As2 O8 Sr3 [R-3m], p-type carriers; HSE06+SOC; highest power factor over relaxation time (300 K) 17 ×10¹⁰ W/(m K² s); highest power factor over relaxation time (600 K) 28 ×10¹⁰ W/(m K² s); highest power factor over relaxation time (900 K) 31 ×10¹⁰ W/(m K² s)